Computed values

formula & functional & remark & thermochemical threshold at 0 K [eV] \\
\hline
electron-attachment-induced cleavage of vapor-phase SnF$_4$(PH$_3$) into neutral SnF$_3$(PH$_3$) and the atomic fluorine anion & PBE0-D3(BJ)//ωB97X-D3(BJ) & not checked against measurements & 1.31 \\
the gas-phase ion-pair formation e⁻ + AlH → Al⁺ + H⁻ + e⁻ & CCSD(T)//ωB97X-D3(BJ) & not checked against measurements & 8.30 \\